{"compound": "MgPbO2", "space_group": "No. 99", "method": "rev-vdW-DF2", "remark": "doubtful", "hole effective mass mh* harmonically averaged over directions [m_e]": 1.159}